Calculated properties

formula	symmetry	system	method	remark	result
the aqueous cleavage of the Si-O bond of Si(OH)3-OH by H2F3⁻	-	3 further explicit waters, etchant at 1 mol/L, associative path	ωB97M-V/SMD//B3LYP-D4	this method missed its lab check	activation free energy at 25 °C (largest rise from the reactants or any earlier minimum) 45.7 kJ/mol; common logarithm of the transition-state theory (TST) rate per bond per second in 1 molar etchant at 25 °C 4.8; log_10 of the per-bond second-order Eyring rate constant (M⁻¹ s⁻¹) at 25 °C in the dilute limit 4.8
gaseous CoH2Cl	-	name: chlorodihydridocobalt	ωB97M-V//ωB97X-D3(BJ)	a ground state's spin is unsure; a species has a lower, rearranged form; spin-contaminated	ΔE_relax (cation, neutral geometry → rearranged cation geometry) -2.67 eV
NH2* → NH* + H* on the Si-terminated Mo3Si(110) surface	-	-	optB88-vdW//rev-vdW-DF2	not checked against measurements	reaction energy with each species adsorbed separately 0.44 eV
N2 interstitial in amorphous Ga-Zn oxide with a cation ratio of Ga:Zn = 1:1	-	void-adjacent site where it sits as molecular N2 in charge state 0, neither N bonded to a metal, EF at the CBM, relative to N2 gas	DD-PBE0	a learned potential made the glass; not checked against measurements; without dispersion; one site in one model	defect formation energy E^f[X^q] for q = 0 0.91 eV
SiO2 on Si0.75Ge0.25(001) strained to Si	-	Si atom (bonded to 3 O at 1.62 to 1.66 Å and 1 Si at 2.47 Å; 1.3 Å from the defect's centre; 5.6 Å into the amorphous SiO2 from the interface) at an O vacancy (charge 0; 5.6 Å into the amorphous SiO2 from the interface) in a stack	r2SCAN ΔSCF on HSE06 geometries	atoms' shifts narrowly missed their lab check; one small model of the interface; the alloy is an ordered stand-in; the frozen core made Si's shifts 12% too large in test molecules; includes this model's interface dipole	Si 2p core-level shift (CLS) from the mean binding energy inside the Si0.75Ge0.25 in the absence of the defect 3.81 eV
NH2NH adsorbed on TiN(100) exposing both N and Ti atoms	-	-	RPBE//rev-vdW-DF2	the same calculation in rev-vdW-DF2 missed its lab check	reaction energy of formation from gaseous NH3 and gaseous H2 1.74 eV
5-layer stack of WS2 in AbA BcB AbA BcB CaC stacking	-	stacking listed bottom to top, anions in uppercase	rev-vdW-DF2	not checked against measurements	E_VBM − E_vac (top side) -5.436 eV; conduction band edge with respect to the vacuum level above the slab -4.355 eV
pristine W(110)	-	reaction [S]* + AlMe2(OiPr) → Me* + [S]AlMe(OiPr)* (AlMe2(OiPr) = isopropoxodimethylaluminium) at a full inhibitor layer of butanethiol (bound by BuSH → C4H9* + S* + ½ H2; 2.7 per nm²), 1.48 nm² surface unit cell, gas-phase pressure of 10 Pa	transition-state theory on rev-vdW-DF2//r2SCAN+rVV10	not checked against measurements; an unconfirmed saddle; with estimated vibrations	log10 of the rate constant from the adsorbed state in s⁻¹ at 250 °C 4.4
the gas-phase reaction Y(OiPr)3 + NH3 → Y(NH2)(OiPr)2 + iPrOH	-	-	PBE0-D3(BJ)	not checked against measurements	ΔH_298K for the reaction 78.7 kJ/mol; molar reaction entropy Δ_rS_m at 298 K and 1 bar 20 J/(mol K)
reaction PFBr(g) → PF(g) + Br(g)	-	-	r2SCAN-D4//ωB97X-D3(BJ)	not checked against measurements	energy required to break the bond at T = 0 K 2.97 eV
a 6-atom Rh cluster on monolayer h-BN	-	unreacted with the surface	r2SCAN+rVV10	this method missed its lab check	energy of the heaped or upright form less the flat-lying form -2.59 eV
amorphous In-Ga-Zn oxide (In:Ga:Zn = 3:1:2)	-	In atom (bonded to 5 O at 2.04 to 2.35 Å), defect-free, quenched sample 4	r2SCAN with semicore states	such values missed their lab check, which had only other elements; a learned potential made the glass	quadrupole coupling constant C_Q of ¹¹⁵In 448 MHz
CH2NCH2CH2N adsorbed on NiAl(110) exposing both Al and Ni atoms	-	-	rev-vdW-DF2	this method missed its lab check	formation energy referenced to gas-phase CH4, NH3 and H2 3.15 eV
2H-MoS2	P63/mmc	interstitial Cu, with the pure elements as reservoirs	rev-vdW-DF2 with HSE06 band edges	a lower state may be missing; not checked against measurements	defect formation energy at mid-gap 1.00 eV; equilibrium charge state for a mid-gap Fermi level 1 e
formation of NH3 and HfF(OH)3 from HF and Hf(OH)3(NH2) in aqueous solution	-	solutes in molecular (undissociated) form, 1 M in pure water, implicit solvation only	ωB97M-V/C-PCM//B3LYP-D4	checked against only a few measurements	Gibbs free energy change for the reaction at 25 °C -145.8 kJ/mol
gaseous Mo(NMe2)3	-	name: tris(dimethylamido)molybdenum	ωB97M-V//ωB97X-D3(BJ)	-	Mo 4d component of the MO emptied upon vertical ionization 64 %; Mo 5s component of the MO emptied upon vertical ionization 22 %; N 2p component of the MO emptied upon vertical ionization 8 %; r_rms of the orbital vacated on vertical ionisation 1.6 Å
the reaction Ir(hfac)* + O* → Ir(CF3C(O)CC(CF3)O)* + OH* on Ir(111)	-	hfac: hexafluoroacetylacetonate	RPBE//rev-vdW-DF2	this method puts whole depositions too far uphill	reaction energy with each species adsorbed separately 1.56 eV
aqueous-phase reaction between HBr and Sn(OH)2(CH3)(OSn(OH)2(CH3)) producing SnBr(OH)2(CH3) and Sn(OH)3(CH3)	-	solutes in molecular (undissociated) form, 1 M in pure water, implicit solvation only	ωB97M-V/C-PCM//B3LYP-D4	checked against only a few measurements	Gibbs free energy change for the reaction at 25 °C -76.5 kJ/mol
β-Si3N4(0001) termination carrying 6.0 NH2 + 6.0 NH per nm²	-	C atom (in C6H19HfN4; bonded to 3 H and N; one of 2 alike) of the adsorbed product of the step N-Hf(NEtMe)3* + N2H4 → N-Hf(NEtMe)2(NHNH2)* + HNEtMe (earlier: Hf(NEtMe)4 binds at N-H and loses NEtMe as HNEtMe), at a coverage of 0.67/nm²	PBEsol ΔSCF on r2SCAN+rVV10 geometries	not checked against measurements; the product may have lower forms	ΔBE(C 1s) relative to C bonded to 3 H and 1 N in Hf(NEtMe)4(g) -1.34 eV
e + RhOI2 → I + RhOI+ + 2e (dissociative ionization, gas phase)	-	-	CCSD(T)//ωB97X-D3(BJ)	not checked against measurements; some of this molecule's thresholds have a large triples correction; includes a large, rough spin-orbit shift; a ground state's spin is unsure	thermochemical onset at 0 K 11.16 eV
one Li atom on free-standing monolayer h-BN with a single B vacancy	-	-	rev-vdW-DF2 on r2SCAN+rVV10 geometries	not checked against measurements; leaving the opening costs more	through-sheet diffusion barrier from where the atom lands 1.51 eV
polar orthorhombic (Pca21) ZrO2 with Lu on 6.25% of the cation sites and compensating vacancies on 1.56% of the O sites	-	stress-free, one quasi-random Zr30Lu2O63 cell, single domain, axis 1 the long one and 3 along the polarization as counted from fluorite	r2SCAN meta-GGA	not checked against measurements	piezoelectric coefficient e33 -1.24 C/m²; piezoelectric coefficient e31 -1.50 C/m²; piezoelectric coefficient e32 -1.69 C/m²; piezoelectric coefficient e15 -0.23 C/m²; piezoelectric coefficient e24 0.71 C/m²
chlorine at the Σ7 (321)[-111] symmetric tilt grain boundary in body-centered cubic molybdenum	-	1 solute atom per 0.93 nm²	DFT (PBEsol)	only its sign in r2SCAN was checked against measurements	change in Griffith work of interfacial separation per solute atom (Rice-Wang, negative if embrittling), solute at the energetically preferred site on either fracture surface -4.02 eV
intermediate of the gas-phase reaction Zr(N(CH3)2)4 + cyclo[NHSiH2NHSiH2] → Zr(NHSiH2NHSiH2N(CH3)2)(N(CH3)2)3	-	singlet, with both the old and the new bonds; second reactant: a molecular model of a silazane ring of two Si; surface modeled: silicon nitride	ωB97M-V//ωB97X-D3(BJ)	not checked against measurements; a structure keeps a stray imaginary mode	ΔH(298 K) relative to separated reactants -78.6 kJ/mol
Al-doped Si (Fd-3m, 7.7×10²⁰ cm⁻³, 1.56 at.% substitutional Al)	-	neutral dopants arranged periodically, fixed undoped r2SCAN cell, without spin-orbit interaction	r2SCAN meta-GGA	the same calculation in HSE06 missed its lab check	hole optical mass from rigid-band filling of the pure host to the same carrier concentration 0.365 m_e; ħω_p (unscreened, undoped host in the RBA, equal hole density) 1.71 eV
Al-doped rutile TiO2 with 2 Al replacing Ti and 1 O vacancy per 8 formula units	-	lowest-energy arrangement considered, +1% biaxial epitaxial strain, (110) film, space group Cm, No. 8, ideal rutile axes ordered a ≤ b	PBEsol on r2SCAN+rVV10 geometries	this method missed its lab check	optical dielectric constant ε_opt (E ∥ a) 5.64; ε∞ along b 5.64; electronic (ion-clamped) permittivity along c 6.57
a free-standing (101) film of 8 cation layers cut from polar orthorhombic (Pca21) Hf0.5Zr0.5O2	-	polar axis c, Hf and Zr in alternate planes, at +3% biaxial strain, with 1 × (OH⁻ added on the positive face and H⁺ added on the negative face) per 39 Å² cell	one-shot HSE06 on r2SCAN+rVV10 orbitals and geometries	not checked against measurements; sensitive to the arrangement of H; the k-mesh can miss a band edge	electron affinity from the bulk CBM at the positive polar surface 2.56 eV; bulk-based EA of the negatively polarized surface 0.89 eV
amorphous phase of In-Ga-Zn-O with 1:1:2 cation stoichiometry	-	O atom (bonded to 1 In and 3 Zn at 2.01 to 2.11 Å), quenched structure 4, no defects	r2SCAN meta-GGA	such values missed their lab check; a learned potential made the glass	¹⁷O quadrupolar coupling constant C_Q -3.26 MHz; EFG tensor asymmetry 0.42
O at the Mo/TiN coincidence phase boundary, (110) plane of Mo against the Ti-terminated (111) plane of TiN	-	most stable interstitial site, solute density one per 0.98 nm², cells matched 14:13 at the surfaces, in-plane twist 0.8°, TiN strains 0.2% and -2.7%	r2SCAN meta-GGA	not checked against measurements; an idealized interface, with no sites tried inside the TiN	energy of the segregated solute minus that of the solute on an interstitial site in bulk Mo -3.33 eV
tetragonal MoSi2	#139	Ge solute, Δμi ≤ 0 and vacancy E_f ≥ 0 as the only bounds on the rich limits, no limits from other compounds	PBEsol on r2SCAN geometries	the same calculation in r2SCAN missed its lab check; may not be converged with the cell's size; this route is in doubt	equilibrium activation energy for diffusion by the Si vacancy mechanism, relative to its most stable site (Mo-rich limit) 2.23 eV; activation energy for Si-vacancy-mediated diffusion at equilibrium under Si-rich conditions, referenced to the most stable site 3.13 eV
carbon-doped oxide (SiCOH) with one CH3 per Si (amorphous Si22C22O33H66 model)	-	one NH3 molecule	r2SCAN on r2SCAN+rVV10 geometries	not checked against measurements; the glass is a bond-switching model	solution energy at the most stable site (relative to the free gas, negative if bound, median of 5 cells) -0.22 eV
the reaction AlH2(Me-amd)* → AlH(Me-amd)* + H* on Al/Ir-terminated IrAl(110)	-	Me-amd: N,N'-dimethylacetamidinate	rev-vdW-DF2	this method missed its lab check	apparent activation barrier, referenced to the gas-phase reactant -3.75 eV